According to DFT (r2SCAN), PtAl₂ (platinum dialuminide) (Fm3̄m) (fluorite-type structure, in uniaxial strain normal to (111), lateral lattice held) (remark: not checked against measurements) has a theoretical strength σth without Poisson contraction (uniaxial strain, first Cauchy stress peak) of 22.7 GPa, an ε_eng at peak tensile stress of 21 % and an ideal strength σ_max normalised to the longitudinal elastic modulus of 0.109.
At the DFT (PBEsol) level, BAs (boron arsenide) (F4̄3m) (in uniaxial strain normal to (100), lateral lattice held) (remark: not checked against measurements) shows a theoretical strength σth without Poisson contraction (uniaxial strain, first Cauchy stress peak) of 49.6 GPa and an ε_eng at peak tensile stress of 33 %.